Computed values

formula & case & functional & remark & stable defect charge at E$_F$ − E$_V$ = 0, with E$_V$ that of a-InGaZn$_4$O$_7$ [e] & stable charge q with the Fermi energy at the amorphous InGaZn$_4$O$_7$ conduction-band edge [e] \\
\hline
W on Zn's site with added H near the interface of amorphous HfO2 on amorphous InGaZn4O7 & 0.3 Å into the amorphous HfO2 from interface 1 & HISS & one site in one model; shallow levels aren't counted; the passivant doesn't stay bonded at the defect; includes a wider rearrangement of the stack & 5 & 4 \\
C substituting for O near the a-Al$_2$O$_3$/a-InGaZn$_4$O$_7$ interface & 1.9 angstroms inside the InGaZn$_4$O$_7$ (amorphous) from interface 1 & HISS & one site in one model; shallow levels aren't counted; includes a wider rearrangement of the stack & 6 & -2 \\